With r²SCAN+rVV10, we obtain for HfO2 with the monoclinic P21/c structure, Al acceptors on 6.25% of the cation sublattice, O-site vacancies (1.56%) providing charge compensation (σ = 0, single SQS configuration, Hf30Al2O63) a mean static permittivity (at fixed strain) of 17.0, a lowest principal static permittivity (at fixed strain) of 14.3, a middle principal static permittivity (at fixed strain) of 17.5 and a highest principal static permittivity (at fixed strain) of 19.1.
Calculations on In-Ta co-doped m-HfO2 (P21/c), 12.5 cat% In and 12.5 cat% Ta (σ = 0, single SQS configuration, Hf24In4Ta4O64) with DFT-r2SCAN yield a mean static permittivity (at fixed strain) of 18.6, a lowest principal static permittivity (at fixed strain) of 15.2, a middle principal static permittivity (at fixed strain) of 19.6 and a highest principal static permittivity (at fixed strain) of 21.1.
With DFT (LDA), we obtain for monoclinic (P21/c) HfO2 with Gd on 12.5% of the cation sites and compensating vacancies on 3.12% of the O sites (stress-free, one quasi-random Hf28Gd4O62 cell) a mean static permittivity (at fixed strain) of 17.4, a lowest principal static permittivity (at fixed strain) of 14.9, a middle principal static permittivity (at fixed strain) of 17.8 and a highest principal static permittivity (at fixed strain) of 19.4.
With DFT-r2SCAN, we obtain for ZrO2 with the monoclinic P21/c structure, Ba acceptors on 6.25% of the cation sublattice, O-site vacancies (3.12%) providing charge compensation (0% biaxial strain relative to the polar phase's (001) plane, lowest-energy orientation for this phase, one Zr30Ba2O62 SQS cell) (remark: not checked against measurements) a mean static permittivity (at fixed strain) of 21.0, a static permittivity normal to the film (at fixed strain, with its long axis along the film's normal and its twofold axis in the film's plane) of 18.1, a mean optical permittivity of 4.83, a lowest principal static permittivity (at fixed strain) of 17.4, a middle principal static permittivity (at fixed strain) of 22.4 and a highest principal static permittivity (at fixed strain) of 23.1.
Calculations on Ge-doped m-ZrO2 (P21/c), 12.5 cat% Ge (σ = 0, single SQS configuration, Zr28Ge4O64) with DFT (LDA) (remark: the monoclinic phase is strongly distorted) yield a mean static permittivity (at fixed strain) of 19.9, a lowest principal static permittivity (at fixed strain) of 16.6, a middle principal static permittivity (at fixed strain) of 20.6 and a highest principal static permittivity (at fixed strain) of 22.6.
Calculations on polar orthorhombic (Pca21) ZrO2 with Al on 6.25% of the cation sites and compensating vacancies on 1.56% of the O sites ((001) film at -1% biaxial strain, one quasi-random Zr30Al2O63 cell) with DFT (LDA) (remark: not checked against measurements) yield a mean static permittivity (at fixed strain) of 26.8, a static permittivity normal to the film (at fixed strain) of 33.2, a mean optical permittivity of 5.38, a static permittivity along the long axis a (at fixed strain) of 20.8, a static permittivity along b (at fixed strain) of 26.3 and a static permittivity along the polar axis c (at fixed strain) of 33.2.
With DFT-r2SCAN, we obtain for Mo-substituted orthorhombic Pca2_1 Hf0.5Zr0.5O2 (Mo on 12.5% of cation sites) compensated by vacancies on 6.25% of cation sites (σ = 0, single SQS configuration, Zr14Hf12Mo4O64) (remark: the polar phase is strongly distorted) a mean static permittivity (at fixed strain) of 28.6, a static permittivity along the long axis a (at fixed strain) of 24.2, a static permittivity along b (at fixed strain) of 28.1 and a static permittivity along the polar axis c (at fixed strain) of 33.4.
Calculations on ZrO2 in the monoclinic P21/c phase (lattice-matched to the polar phase's (101) plane under -3% biaxial strain, in its own preferred orientation by energy) with r²SCAN+rVV10 (remark: not checked against measurements; the monoclinic phase is strongly distorted) yield a mean static permittivity (at fixed strain) of 24.4, a static permittivity normal to the film (at fixed strain, with its long axis at about 45° to the film's normal, its twofold axis in the film's plane and the normal within its acute angle) of 22.0, a mean optical permittivity of 4.88, a lowest principal static permittivity (at fixed strain) of 17.4, a middle principal static permittivity (at fixed strain) of 22.1 and a highest principal static permittivity (at fixed strain) of 33.7.
Calculations on Hf0.5Zr0.5O2:Y,Ga (P21/c monoclinic), Y on 6.25% and Ga on 6.25% of cation sites, compensating vacancies on 3.12% of O sites (σ = 0, single SQS configuration, Hf14Zr14Y2Ga2O62) with DFT-r2SCAN yield a mean static permittivity (at fixed strain) of 19.1, a lowest principal static permittivity (at fixed strain) of 16.2, a middle principal static permittivity (at fixed strain) of 20.3 and a highest principal static permittivity (at fixed strain) of 20.8.
With DFT-r2SCAN, we obtain for tetragonal (P42/nmc) Hf0.75Zr0.25O2 with Sc on 6.25% of the cation sites and compensating vacancies on 1.56% of the O sites (stress-free, one quasi-random Hf23Zr7Sc2O63 cell) (remark: the same calculation in r2SCAN+rVV10 missed its lab check; functionals disagree widely) a mean static permittivity (at fixed strain) of 79.5, a lowest principal static permittivity (at fixed strain) of 18.9, a middle principal static permittivity (at fixed strain) of 82.6 and a highest principal static permittivity (at fixed strain) of 137.0.
With DFT-HSE06, we obtain for ZrO2 (Pca2₁) doped with Ge at 6.25% of the cation sublattice (σ = 0, single SQS configuration, Zr30Ge2O64) a mean static permittivity (at fixed strain) of 27.1, a static permittivity along the long axis a (at fixed strain) of 20.3, a static permittivity along b (at fixed strain) of 30.3 and a static permittivity along the polar axis c (at fixed strain) of 30.8.
With DFT-r2SCAN, we obtain for the P42/nmc tetragonal modification of Hf0.25Zr0.75O2 (σ = 0, single SQS configuration, Zr24Hf8O64) (remark: the same calculation in r2SCAN+rVV10 missed its lab check) a mean static permittivity (at fixed strain) of 65.2, a lowest principal static permittivity (at fixed strain) of 17.7, a middle principal static permittivity (at fixed strain) of 87.6 and a highest principal static permittivity (at fixed strain) of 90.2.
Calculations on polar orthorhombic (Pca21) Hf0.5Zr0.5O2 with Yb on 18.8% of the cation sites and compensating vacancies on 4.69% of the O sites (stress-free, one quasi-random Hf13Zr13Yb6O61 cell) with DFT-HSE06 (remark: the polar phase is strongly distorted) yield a mean static permittivity (at fixed strain) of 23.7, a static permittivity along the long axis a (at fixed strain) of 20.6, a static permittivity along b (at fixed strain) of 23.8 and a static permittivity along the polar axis c (at fixed strain) of 26.7.
With r²SCAN+rVV10 with PBEsol's Born charges and ε∞, we obtain for a rutile cell of 8 TiO2 formula units in which silicon replaces 3 of the titanium atoms (one quasi-random cell, stress-free, space group P-1, the ideal rutile cell's axes a ≤ b, single domain at 0 K and fixed strain) (remark: this method missed its lab check; functionals give different space groups; undoped rutile TiO2 comes out much too soft) a mean static permittivity of 44.8, a static permittivity along a of 47.9, a static permittivity along b of 51.5 and a static permittivity along c of 35.2.
Calculations on Ti-doped tetragonal ZrO2 (P42/nmc) with 6.25% of the cation sites substituted (-2% biaxial strain relative to the polar phase's (111) plane, lowest-energy orientation for this phase, one Zr30Ti2O64 SQS cell) with r²SCAN+rVV10 (remark: this method missed its lab check; linear only in small fields) yield a mean static permittivity (at fixed strain) of 43.0, a static permittivity normal to the film (at fixed strain, with its fourfold axis at about 55° to the film's normal) of 53.5, a lowest principal static permittivity (at fixed strain) of 19.1, a middle principal static permittivity (at fixed strain) of 43.0 and a highest principal static permittivity (at fixed strain) of 67.0.
With DFT (LDA), we obtain for Hf0.5Zr0.5O2 with the monoclinic P21/c structure, Sc acceptors on 18.8% of the cation sublattice, O-site vacancies (4.69%) providing charge compensation (σ = 0, single SQS configuration, Hf13Zr13Sc6O61) a mean static permittivity (at fixed strain) of 17.6, a lowest principal static permittivity (at fixed strain) of 15.6, a middle principal static permittivity (at fixed strain) of 18.0 and a highest principal static permittivity (at fixed strain) of 19.1.